Computed values

The reaction Ru(dmbd)(CO)3 → C9H9O3Ru* + H* (dissociative adsorption; dmbd = 2,3-dimethylbutadiene) on bare Pt(111) facet (A = 1.07 nm² per surface cell) was studied in r²SCAN+rVV10 (remark: its electronic state is in doubt), where its Bader charge on the reacting Pt atom in the transition state equals 0.04 e, its Bader charge on the reacting C atom in the transition state equals -0.12 e and its Bader charge on the reacting H atom in the transition state equals 0.09 e.